First-principles data

Task: estimate the SCAN+rVV10 result for SnMnCrO₆ (P312) (remark: doubtful: it includes the strain energy of another functional's geometry).
Answer: ΔEf -2.1 eV/atom

Q: What does SevenNet-l3i5+D3(BJ) (machine-learned potential) give for Ag₂N₂C₂SO (Pm)?
A: The arithmetic mean of the Voigt and Reuss shear moduli is 5.93 GPa, the Young's modulus (Voigt–Reuss–Hill average) is 15.83 GPa, the νH is 0.334, the longitudinal sound speed in the polycrystalline material is 2.479 km/s, the polycrystalline transverse sound velocity is 1.237 km/s and the Debye temperature from elastic constants is 161.0 K.

Q: What does PBEsol give for ScNbInC (P-3m1)?
A: The volume is 17 Å^3/atom.

Q: What does WC give for y-Y₂Si₂O₇ ([001]–[010] shear strain: +6.75%)?
A: The theoretical direct gap Eg,dir is 5.321 eV.

Task: estimate the r²SCAN result for Pu₂InSi (P4/mmm) (remark: not the ground state; doubtful).
Answer: elastic tensor component C44 58.65 GPa, frequency of the highest optical mode at Γ in the computed cell 241.4 cm-1, νH 0.309, longitudinal sound speed in the polycrystalline material 3.000 km/s, polycrystalline transverse sound velocity 1.578 km/s and Debye temperature from elastic constants 182.7 K

Task: estimate the HSE06 result for Rb2SbSeCl5 (I4mm).
Answer: theoretical VBM–CBM gap 1.2 eV

Q: What does HSE06 give for Mg₄PdCu₃ (P4/mmm) (remark: without LO-TO splitting)?
A: The ω_max(Γ) is 278 cm-1.

Task: estimate the HISS+SOC result for C₄H₂₀B₄I₂N₂O₆ (P-1) (at p = 3 GPa).
Answer: theoretical VBM–CBM gap 4.5 eV

Q: What does PET-OMat-S+D3(BJ) (machine-learned potential) give for C₁₆H₈N₂ (P-1) (at p = 2 GPa)?
A: The lowest optical phonon frequency at Γ (imaginary shown as negative) is 80.89 cm-1.

Q: What does HSE06 give for HfNbCoSi₂ (C2/m) (ε_biax = +3% in the (010) plane, all other strains zero)?
A: The theoretical VBM–CBM gap is 0.0 eV.

Task: estimate the r²SCAN result for MgMnAu2 (Fm-3m).
Answer: N(E) within ~0.2 eV of EF 0.354 states/eV per atom, average Fermi velocity 10.32 10⁵ m/s, spin polarization near EF -26.75 % and largest local magnetic moment (spin contribution) 4.194 Bohr magnetons

Q: What does PET-MAD-S 1.6 (machine-learned potential) give for TaWZr2C4 (R-3m)?
A: The arithmetic mean of the Voigt and Reuss shear moduli is 151.5 GPa, the Young's modulus (Voigt–Reuss–Hill average) is 377.1 GPa, the elastic tensor component C11 is 437.3 GPa, the elastic tensor component C12 is 140.4 GPa, the elastic tensor component C13 is 160.9 GPa and the elastic tensor component C33 is 412.7 GPa.

When unstrained MnSe (Fm-3m) is measured, the refractive index is 2.83 (long-wavelength limit, n infinity).
Q: What does rev-vdW-DF2 give for MnSe (P-3m1) (-1% biaxial strain in the (0001) plane)?
A: The E_onset (α = 10 μm⁻¹) is 1.286 eV, the 589 nm reflectivity is 33.81 %, the refractive index at 589 nm is 3.326, the extinction coefficient k at 589 nm is 1.176, the refractive index at 193 nm is 1.755 and the extinction coefficient k at 193 nm is 1.521.

Task: estimate the HSE06 result for SrLiP (P6₃/mmc).
Answer: theoretical direct gap Eg,dir 2.160 eV

Q: What does B3PW91 give for CuVF₆ (R-3)?
A: The theoretical direct gap Eg,dir is 1.332 eV.

Task: estimate the r²SCAN result for Sc₂Bi₂TeSe (P4mm).
Answer: ΔEf -0.9 eV/atom

Q: What does HSE06 give for BaAu₅ (P6/mmm) (remark: doubtful)?
A: The N(E) within ~0.2 eV of EF is 0.384 states/eV per atom.

Experiment gives MnPt3 (Cu3Au type, Pm-3m) an ordered moment of 3.64 μB (for Mn).
Q: What does PBEsol give for Cu3Au-type MnPt₃ (FM configuration)?
A: The largest local magnetic moment (spin contribution) is 3.692 Bohr magnetons, the N(E) within ~0.4 eV of EF is 0.835 states/eV per atom and the spin polarization near EF is 37.19 %.

Q: What does PBEsol give for V₅Ni (P6₃/mmc) ([1-100]–[0001] shear strain: +1.8%)?
A: The theoretical VBM–CBM gap is 0.0 eV.

As measured, CoNi3 (Fm-3m) has a saturation moment per atom of 0.9 μB (extrapolated to 0 K and infinite field, magnetic induction).
Q: What does HSE06 give for CoNi₃ (I4/mmm)?
A: The magnetic moment is 1.1 μ_B/atom.

Q: What does RPA@r²SCAN give for LaZnIn (P6₃mc) (remark: doubtful: it includes the strain energy of another functional's geometry)?
A: The ΔEf is -0.5 eV/atom.

Q: What does HISS give for Ag₃Mn₃VS₈ (R-3m)?
A: The magnetic moment is 0.9 μ_B/atom.

Task: estimate the PBEsol+DMFT result for ordered W₀.₂₅Mo₀.₇₅ (Fm-3m) (at p = 5 GPa).
Answer: maximum long-time d-shell magnetic moment in the paramagnetic phase 0.074 Bohr magnetons, largest instantaneous d-shell moment m_inst 1.741 Bohr magnetons and mass enhancement m*/m 1.074

Task: estimate the PBEsol result for rock-salt TaC (remark: without LO-TO splitting).
Answer: ω_max(Γ) 561 cm-1